Computed values

an As dangling bond (backed by two Ga and one In) near the interface of Al2O3 on In0.5Ga0.5As(110), 1.0 Å into the In0.5Ga0.5As from interface 1, the upper (110) face of In0.5Ga0.5As against Al2O3, total charge 0, reaction: among the atoms of As• + HCl, a step that breaks As-Ga, Al-O, Al-O, Al-O, Al-Cl and O-H and forms As-Cl, Ga-O, Al-O, Al-H, O-Al, Al-O and Al-H by r2SCAN+rVV10 (remark: one path at one site in one model; may include a change elsewhere in the stack; the reactants have a lower arrangement; not checked against measurements) → energy of the initial state relative to the neutral dangling bond alone and HCl in the gas -0.09 eV
a Si dangling bond (backed by two Si and one O) near the interface of HfSiO4 on Si(001), 0.6 Å into the Si from interface 2, the lower (001) face of Si against HfSiO4, total charge 0, reaction: Si• + HCl → Si-Cl + H by HISS (remark: one path at one site in one model; the released atom ends up bonded, not free; an end point may not be fully relaxed; not checked against measurements) → energy of the initial state relative to the neutral dangling bond alone and HCl in the gas 0.79 eV